Computed values

When an O atom (neighbours Ga at 1.87 Å (which has 4 O), Zn at 2.00 Å (4 O), In at 2.04 Å (4 O); 2.48 Å from the defect) at an O vacancy (charge +2; the missing O was bonded to 1 In, 1 Ga and 1 Zn; nearest metals In at 2.2 Å, Ga at 2.3 Å, Zn at 2.4 Å, Zn at 3.2 Å and Zn at 3.3 Å) in amorphous In-Ga-Zn-O (In:Ga:Zn = 1:1:2) is calculated with HSE06 on r2SCAN geometries (remark: such values missed their lab check; a learned potential made the glass), the ¹⁷O quadrupole coupling C_Q (eQV_zz/h) is 6.08 MHz and the electric-field-gradient (EFG) asymmetry η is 0.71.
We ran harmonic transition-state theory on rev-vdW-DF2 on the reaction SiH3CH3* → SiH2CH3* + H* on Si-terminated Mo3Si(110) precovered with 3.0 CO per nm² (1.35 nm² cell) (remark: this method missed its lab check on clean surfaces' barriers) and found that its decadic logarithm of the forward rate coefficient in s⁻¹ at 200 °C is 11.0, its decadic logarithm of the forward rate coefficient in s⁻¹ at 300 °C is 11.3, its decadic logarithm of the forward rate coefficient in s⁻¹ at 400 °C is 11.5, its base-10 logarithm of the per-site reverse rate constant in s⁻¹ at 300 °C and unit coverages is 10.2 and its log10 of the reactive sticking probability at 300 °C, assuming no blocking by the layer is 0.0.
We ran r²SCAN on vacancy-assisted germanium migration in zirconium mononitride (Fm-3m) (replacing nitrogen, with a nitrogen-site vacancy as its partner) (remark: not checked against measurements) and found that its vacancy–solute binding energy, positive for attraction is 0.15 eV.
When a fluorine-for-oxygen substitution next to a fluorine-for-oxygen substitution (F_O–F_O) in rutile titania (P4_2/mnm) (charge +1, spin 1/2, about C1 symmetry, nucleus: Ti with 6 O at 1.86 to 2.03 Å, 2.87 Å from the atom with the most spin) is calculated with DD-PBE0 on HSE06 geometries (remark: hardly checked against measurements for such a metal; this charge is never the stable one; the orbital term is left out, and may be large), the axial component of the ⁴⁷Ti hyperfine tensor, (A∥ − a_iso)/2 is -1.54 MHz.
When a free-standing 0.77 nm diameter [100] nanowire of Pt2Si (I4/mmm) (12 atoms per repeat, as Pt8Si4, 300 K, current along the wire) is calculated with r²SCAN (remark: not checked against measurements), the ballistic conductance is 2.03 G₀, the ballistic Landauer conductance per cross-sectional area G/A is 0.334 ×10¹⁵ S/m², the ballistic conductance per unit area normalised by its bulk value is 0.673 and the relative conductivity σ/σ_bulk (constant-τ approximation, same τ for both) is 0.112.
When Rh(CH2CHCH2)3* dissociation into Rh(CH2CHCH2)2* and CH2CHCH2* on Rh(111) with 7.6 preadsorbed CO per nm² (slab area 1.57 × 10⁻¹⁴ cm² per cell) is calculated with harmonic transition-state theory on optB88-vdW//rev-vdW-DF2 (remark: the same calculation in rev-vdW-DF2 missed its lab check on clean surfaces' barriers; an adsorbed state may be short-lived; the path may rise further; only an estimate, as no saddle converged; may be too fast, as any rise to the separated fragments isn't counted), the decadic logarithm of the forward rate coefficient in s⁻¹ at 200 °C is 9.5, the decadic logarithm of the forward rate coefficient in s⁻¹ at 300 °C is 10.1 and the decadic logarithm of the forward rate coefficient in s⁻¹ at 400 °C is 10.4.
When interstitial N at the coincidence interface of tetragonal MoSi2(110) with TiN(001) (most stable site, one solute atom per 1.06 nm², matched at 6:12 surface cells, rotated by 1.7°, TiN strained by 2.7% and -3.8%) is calculated with r²SCAN (remark: an idealized interface, with no sites tried inside the TiN), the solute-to-nearest-Si distance for the N solute is 1.73 Å, the solute-to-nearest-Ti distance for the N solute is 2.05 Å, the atoms-in-molecules (AIM) charge of the N solute atom is -2.14 e and the Voronoi volume of the N solute is 10.0 Å^3.
When a bilayer of ZrSSe (S-Zr-Se from the bottom) on GaSe in AbbA AbC stacking (sites lettered from the bottom, anions in capitals, strained to a common lattice) is calculated with optB86b-vdW (remark: not checked against measurements; sensitive to the choice of valence shells), the stacking energy relative to AbbA BcA is 70.51 meV per unit cell and the interlayer distance between facing atomic planes is 3.618 Å.